Simulation summary

With DFT (r2SCAN), we obtain for YPdPtAl (P-3m1) an elastic modulus c<sub>11</sub> of 192 GPa, an elastic modulus c<sub>12</sub> of 112 GPa, an elastic modulus c<sub>13</sub> of 85.3 GPa, an elastic modulus c<sub>33</sub> of 166 GPa, an elastic modulus c<sub>44</sub> of 46.5 GPa and an elastic modulus c<sub>14</sub> of -0.5 GPa. Calculations on B<sub>3</sub>KO<sub>6</sub>Zn (#2) with DFT (r2SCAN) yield an elastic modulus c<sub>44</sub> of 27.8 GPa, an elastic modulus c<sub>55</sub> of 52.5 GPa, an elastic modulus c<sub>66</sub> of 36.9 GPa, an elastic modulus c<sub>14</sub> of 13.2 GPa, an elastic modulus c<sub>15</sub> of 34.4 GPa and an elastic modulus c<sub>16</sub> of 25.0 GPa. Calculations on orthorhombic B<sub>2</sub>Os (#59) with DFT (r2SCAN) yield an elastic modulus c<sub>44</sub> of 190 GPa, an elastic modulus c<sub>55</sub> of 87.1 GPa and an elastic modulus c<sub>66</sub> of 207 GPa. Calculations on ordered Mg<sub>0.5</sub>Zn<sub>0.5</sub>TiO<sub>3</sub> (#15) with DFT (r2SCAN) yield an elastic modulus c<sub>44</sub> of 60.4 GPa, an elastic modulus c<sub>55</sub> of 48.7 GPa, an elastic modulus c<sub>66</sub> of 42.6 GPa, an elastic modulus c<sub>15</sub> of 21.4 GPa, an elastic modulus c<sub>25</sub> of 20.3 GPa and an elastic modulus c<sub>35</sub> of 2.3 GPa. Calculations on CaY2Cu6 (P6/mmm) with DFT (r2SCAN) yield an elastic modulus c<sub>11</sub> of 120 GPa, an elastic modulus c<sub>12</sub> of 89.4 GPa, an elastic modulus c<sub>13</sub> of 56.8 GPa, an elastic modulus c<sub>33</sub> of 82.0 GPa and an elastic modulus c<sub>44</sub> of 20.2 GPa. With DFT (r2SCAN), we obtain for CInTiV (#164) an elastic modulus c<sub>11</sub> of 294 GPa, an elastic modulus c<sub>12</sub> of 60.3 GPa, an elastic modulus c<sub>13</sub> of 79.2 GPa, an elastic modulus c<sub>33</sub> of 274 GPa, an elastic modulus c<sub>44</sub> of 103 GPa and an elastic modulus c<sub>14</sub> of -0.3 GPa. With DFT (r2SCAN), we obtain for CaGaPdSr (#38) an elastic modulus c<sub>44</sub> of 21.3 GPa, an elastic modulus c<sub>55</sub> of 17.5 GPa and an elastic modulus c<sub>66</sub> of 17.9 GPa. Calculations on Ta5Ga2C3 (R-3m) with DFT (r2SCAN) yield an elastic modulus c<sub>11</sub> of 413 GPa, an elastic modulus c<sub>12</sub> of 126 GPa, an elastic modulus c<sub>13</sub> of 158 GPa, an elastic modulus c<sub>33</sub> of 362 GPa, an elastic modulus c<sub>44</sub> of 165 GPa and an elastic modulus c<sub>14</sub> of -6.8 GPa.